DFT results

amorphous indium gallium zinc oxide with an atomic ratio of In:Ga:Zn = 1:4:1, Zn atom (bonded to 4 O at 1.91 to 2.01 Å), pristine, quenched model 3
functional: r²SCAN
remark: such values missed their lab check; a learned potential made the glass
C_Q(⁶⁷Zn): -16.2 MHz
EFG asymmetry parameter η: 0.15

amorphous Ga-Zn oxide (Ga:Zn = 1:2), Zn atom (with a share of the trapped electrons; neighbours O at 1.96 and 1.96 Å; nearest metal Zn at 2.37 Å; 4.57 Å from the defect) at interstitial H (charge -1; as a hydroxyl; nearest metals Zn at 2.4 Å, Zn at 2.4 Å, Ga at 2.5 Å, Zn at 2.9 Å and Zn at 3.1 Å)
functional: LAK on r²SCAN geometries
remark: such values missed their lab check; a learned potential made the glass; metals trap two of the electrons, and in HSE06 such forms are almost never as stable as charge +1; includes a lasting rearrangement of the glass
C_Q(⁶⁷Zn): 44.4 MHz
EFG asymmetry parameter η: 0.44

amorphous In-Zn oxide (In:Zn = 1:5), Zn atom (bonded to 3 O and 1 H; to 4 O without the defect; 1.73 Å from the defect) at an O vacancy holding one H (charge +1; as H on metal; the missing O was bonded to 1 In and 3 Zn; nearest metals Zn at 2.1 Å, Zn at 2.2 Å, Zn at 2.4 Å, In at 2.4 Å and Zn at 3.1 Å)
functional: HSE06 on r²SCAN geometries
remark: such values missed their lab check; a learned potential made the glass
C_Q(⁶⁷Zn): 14.0 MHz

amorphous indium gallium zinc oxide with an atomic ratio of In:Ga:Zn = 5:1:6, Zn atom (bonded to 4 O; 3.84 Å from the defect) at two interstitial H from a split H2 (charge 0; as one H on metal and a hydroxyl; the metals nearest to either H are Zn at 1.7 Å, Zn at 1.8 Å, In at 2.7 Å, Zn at 2.7 Å and Zn at 2.7 Å)
functional: r²SCAN
remark: such values missed their lab check; a learned potential made the glass
C_Q(⁶⁷Zn): 21.5 MHz
EFG asymmetry parameter η: 0.69

a-InZnO (In:Zn = 1:3), Zn atom (bonded to 4 O; 3.97 Å from the defect) at interstitial H (charge -1; as a hydroxyl; nearest metals Zn at 2.4 Å, Zn at 2.4 Å, Zn at 2.7 Å, Zn at 2.8 Å and Zn at 2.9 Å)
functional: HSE06 on r²SCAN geometries
remark: such values missed their lab check; a learned potential made the glass; it may ionize in a larger cell; metals trap two of the electrons, and in HSE06 such forms are almost never as stable as charge +1; includes a lasting rearrangement of the glass
C_Q(⁶⁷Zn): 19.3 MHz

a-GaZnO (Ga:Zn = 1:1), Zn atom (bonded to 4 O; 3.16 Å from the defect) at interstitial H (charge -1; as a hydroxyl; nearest metals Zn at 2.2 Å, Zn at 2.3 Å, Zn at 2.4 Å, Zn at 2.5 Å and Zn at 2.8 Å)
functional: r²SCAN
remark: such values missed their lab check; a learned potential made the glass; metals trap two of the electrons; includes a lasting rearrangement of the glass
C_Q(⁶⁷Zn): -31.9 MHz
EFG asymmetry parameter η: 0.47

amorphous Ga-Zn oxide (Ga:Zn = 1:5), Zn atom (neighbours O at 1.86, 1.98, 2.05 and 2.12 Å; nearest metal Ga at 2.50 Å; 2.67 Å from the defect) at an O vacancy (charge +2; the missing O was bonded to 1 Ga and 2 Zn; nearest metals Zn at 2.0 Å, Zn at 2.7 Å, Ga at 2.7 Å, Zn at 2.8 Å and Zn at 3.0 Å)
functional: r²SCAN
remark: such values missed their lab check; a learned potential made the glass; includes a lasting rearrangement of the glass
C_Q(⁶⁷Zn): -31.8 MHz
EFG asymmetry parameter η: 0.38

amorphous indium gallium zinc oxide with an atomic ratio of In:Ga:Zn = 3:1:1, Zn atom (neighbours O at 1.94, 1.98 and 2.08 Å; H at 1.61 Å; nearest metal Ga at 2.87 Å; 1.61 Å from the defect) at an O vacancy with one H 2.7 Å away (charge -1; as H on metal; the missing O was bonded to 2 In and 1 Ga; the metals nearest to the vacant site are In at 1.5 Å, Ga at 1.7 Å, In at 2.9 Å, Zn at 3.2 Å and In at 3.3 Å)
functional: LAK on r²SCAN geometries
remark: such values missed their lab check; a learned potential made the glass; metals trap two of the electrons, and in HSE06 such forms are almost never as stable as charge +1; includes a lasting rearrangement of the glass; the sign means little, as η is near 1
C_Q(⁶⁷Zn): -17.0 MHz
EFG asymmetry parameter η: 0.91

amorphous In-Zn oxide (In:Zn = 1:1), Zn atom (bonded to 4 O; 3.75 Å from the defect) at interstitial H (charge -1; as H on metal; nearest metals In at 1.8 Å, In at 2.7 Å, Zn at 2.9 Å, In at 2.9 Å and Zn at 3.5 Å)
functional: r²SCAN
remark: such values missed their lab check; a learned potential made the glass; the structure isn't a minimum in HSE06; usually not the lowest form at this charge
C_Q(⁶⁷Zn): 24.0 MHz
EFG asymmetry parameter η: 0.69

amorphous indium gallium zinc oxide with an atomic ratio of In:Ga:Zn = 3:1:2, Zn atom (bonded to 5 O; to 6 O without the defect; 3.45 Å from the defect) at an O vacancy holding one H (charge -1; as H on metal; the missing O was bonded to 1 In and 2 Zn; nearest metals Zn at 1.8 Å, Zn at 2.0 Å, In at 2.1 Å, In at 3.3 Å and Ga at 3.4 Å)
functional: HSE06 on r²SCAN geometries
remark: such values missed their lab check; a learned potential made the glass; it may ionize in a larger cell; metals trap two of the electrons, and in HSE06 such forms are almost never as stable as charge +1
C_Q(⁶⁷Zn): 14.9 MHz

amorphous indium gallium zinc oxide with an atomic ratio of In:Ga:Zn = 1:1:4, Zn atom (bonded to 4 O at 1.92 to 2.08 Å), pristine, quenched model 5
functional: HSE06 on r²SCAN geometries
remark: such values missed their lab check; a learned potential made the glass
C_Q(⁶⁷Zn): 28.1 MHz

amorphous indium gallium zinc oxide with an atomic ratio of In:Ga:Zn = 1:2:1, Zn atom (bonded to 5 O; to 6 O without the defect; 2.64 Å from the defect) at an O vacancy holding one H (charge +1; as H on metal; the missing O was bonded to 2 Ga and 1 Zn; nearest metals Ga at 1.6 Å, Zn at 2.6 Å, Ga at 2.7 Å, Ga at 2.9 Å and Ga at 3.1 Å)
functional: r²SCAN
remark: such values missed their lab check; a learned potential made the glass
C_Q(⁶⁷Zn): -17.1 MHz
EFG asymmetry parameter η: 0.09

amorphous In-Ga-Zn oxide (In:Ga:Zn = 1:3:6), Zn atom (bonded to 4 O; 3.61 Å from the defect) at an O vacancy holding one H (charge -1; as H on metal; the missing O was bonded to 1 Ga and 3 Zn; nearest metals Ga at 1.8 Å, Zn at 2.0 Å, Zn at 2.0 Å, Zn at 2.6 Å and In at 3.3 Å)
functional: LAK on r²SCAN geometries
remark: such values missed their lab check; a learned potential made the glass; it may ionize in a larger cell; metals trap two of the electrons, and in HSE06 such forms are almost never as stable as charge +1
C_Q(⁶⁷Zn): 22.8 MHz

amorphous indium gallium zinc oxide with an atomic ratio of In:Ga:Zn = 2:1:3, Zn atom (bonded to 4 O; 3.81 Å from the defect) at an O vacancy holding one H (charge -1; as H on metal; the missing O was bonded to 1 In and 2 Zn; nearest metals Zn at 1.2 Å, In at 1.8 Å, Zn at 2.0 Å, Zn at 3.2 Å and Zn at 3.3 Å)
functional: HSE06 on r²SCAN geometries
remark: such values missed their lab check; a learned potential made the glass; it may ionize in a larger cell; metals trap two of the electrons, and in HSE06 such forms are almost never as stable as charge +1
C_Q(⁶⁷Zn): 24.6 MHz

a-InZnO (In:Zn = 1:2), Zn atom (bonded to 4 O at 1.95 to 2.07 Å), pristine, quenched model 4
functional: r²SCAN
remark: such values missed their lab check; a learned potential made the glass
C_Q(⁶⁷Zn): -24.6 MHz
EFG asymmetry parameter η: 0.55

amorphous indium gallium zinc oxide with an atomic ratio of In:Ga:Zn = 1:1:2, Zn atom (bonded to 5 O at 1.93 to 2.16 Å), pristine, quenched model 8
functional: HSE06 on r²SCAN geometries
remark: such values missed their lab check; a learned potential made the glass
C_Q(⁶⁷Zn): 27.4 MHz